Computed values

At the r2SCAN on r2SCAN+rVV10 geometries level, γ-InSe (R3m) with Cl on 3.12% of the Se sites (5.3×10²⁰ cm⁻³) (bulk layered crystal, periodic array of neutral dopants, site beside 3 In (in its layer's upper half, along z), at the undoped r2SCAN+rVV10 lattice, no spin-orbit coupling) (remark: the same calculation in HSE06 missed its lab check) shows a calculated ΔEg on doping (host-like band edges) of -0.028 eV.
At the rev-vdW-DF2 level, the reaction Ir(MeCp)(cod)* → Ir(cod)* + (MeCp)* on Ir(111) precovered with 1.2 (MeCp) per nm² (1.61 nm² cell, cod: 1,5-cyclooctadiene) (remark: this method missed its lab check on clean surfaces' barriers; the path may rise further; any barrier to entering the layer is left out; only an estimate, as no saddle converged) shows a transition-state energy referenced to the vapour-phase reactant of 0.19 eV.
According to HSE06 ΔSCF on r2SCAN+rVV10 geometries, a C atom (in a molecule with no bond to the surface; bonded to 3 H and N; one of 8 alike) of intact adsorbed Mo(NMe2)4 on (101) surface of α-cristobalite SiO2 with a single-silanol density of 4.9 nm⁻² (coverage 0.61 per nm²) (remark: its lab check passed, but had no case like this) has a binding energy Eb of the carbon 1s level with respect to the vacuum level of the surface without adsorbates (calibrated to one measured line) of 290.72 eV.
According to r2SCAN on HSE06 geometries, a defect pair of an aluminum substitutional on zirconium and a fluorine substitutional on oxygen in ordered Hf0.5Zr0.5O2 in Pc, monoclinic (polar orthorhombic phase, Hf and Zr in alternate (001) planes, charge -1, spin 1/2, on the O site with 1 Hf and 2 Zr at a mean 2.11 Å, about C1 symmetry, nucleus: Zr with 7 O at 2.06 to 2.29 Å, 3.49 Å from the atom with the most spin) has a Voronoi spin population of the atom of 0.065 electrons.